Simulation summary

Compound	Symmetry	Case	Functional	Remark	Result
α-Al2O3	-	Zn incorporated on the Al sublattice next to Zn incorporated on the Al sublattice, charge -1, spin 1/2, about C1 symmetry, nucleus: Zn with 6 O at 1.92 to 2.16 Å, part of the defect, 2.08 Å from the atom with the most spin	HSE06 hybrid DFT	HSE06, which gave the structure, may spread the hole too far	zinc-67 nuclear quadrupole coupling constant (NQCC) 20.2 MHz; electric field gradient asymmetry parameter 0.32; spin density integrated over the atom's Voronoi cell 0.071 electrons; s contribution to the site's PAW-sphere spin magnetisation -0.010 electrons; net p-electron spin within the atom's projector augmented-wave sphere -0.012 electrons; N_d↑ − N_d↓ in the atom's PAW sphere 0.093 electrons
wurtzite ZnO	#186	Re incorporated on the Zn sublattice, charge +2, spin 3/2, about Cs symmetry, nucleus: Zn with 4 O at 1.92 to 2.09 Å, 3.06 Å from the atom with the most spin, mean of 2 alike	r2SCAN on HSE06 geometries	-	zinc-67 nuclear quadrupole coupling constant (NQCC) 29.9 MHz; spin density integrated over the atom's Voronoi cell 0.011 electrons
monoclinic Ga2O3	-	Al incorporated on the Ga sublattice next to Zn incorporated on the Ga sublattice, charge 0, spin 1/2, on the Ga site with 4 O at a mean 1.84 Å and the Ga site with 6 O at a mean 2.00 Å, about C1 symmetry, nucleus: Zn with 4 O at 1.89 to 2.03 Å, part of the defect, 2.03 Å from the atom with the most spin	r2SCAN on HSE06 geometries	-	zinc-67 nuclear quadrupole coupling constant (NQCC) 25.5 MHz; spin density integrated over the atom's Voronoi cell 0.012 electrons
bixbyite In2O3	-	Zn incorporated on the In sublattice next to Zr incorporated on the In sublattice, charge +1, spin 1/2, on the In site with 6 O at a mean 2.19 Å and the In site with 6 O at a mean 2.19 Å, about C1 symmetry, nucleus: Zn with 5 O at 2.05 to 2.18 Å, part of the defect, 2.67 Å from the atom with the most spin	r2SCAN on HSE06 geometries	-	zinc-67 nuclear quadrupole coupling constant (NQCC) -16.3 MHz; spin density integrated over the atom's Voronoi cell 0.007 electrons
wurtzite GaN	P63mc	Mn on Ga's site next to Zn on Ga's site, charge 0, spin 3/2, about Cs symmetry, nucleus: Zn with 4 N at 2.00 to 2.13 Å, part of the defect, 3.2 Å from the atom with the most spin	HSE06 hybrid DFT	-	zinc-67 nuclear quadrupole coupling constant (NQCC) 22.0 MHz; electric field gradient asymmetry parameter 0.17; spin density integrated over the atom's Voronoi cell 0.002 electrons; s contribution to the site's PAW-sphere spin magnetisation 0.003 electrons; net p-electron spin within the atom's projector augmented-wave sphere 0.001 electrons; N_d↑ − N_d↓ in the atom's PAW sphere -0.003 electrons
InGaZnO4 (indium gallium zinc oxide)	#10	O vacancy, Ga and Zn ordered in rows, charge +1, spin 1/2, on the O site with 3 In and 1 Zn at a mean 2.12 Å, about Cs symmetry, nucleus: Zn with 4 O at 1.92 to 2.15 Å, 3.78 Å from the atom with the most spin	DD-PBE0 on HSE06 geometries	this charge is never the stable one	zinc-67 nuclear quadrupole coupling constant (NQCC) 32.2 MHz; spin density integrated over the atom's Voronoi cell 0.093 electrons
C	#227	substitutional Zn impurity, charge +1, spin 3/2, about Td symmetry, nucleus: Zn with 4 C at 1.82 Å, part of the defect, 1.82 Å from the atom with the most spin	DD-PBE0 on HSE06 geometries	-	zinc-67 nuclear quadrupole coupling constant (NQCC) 0.00 MHz; spin density integrated over the atom's Voronoi cell 0.338 electrons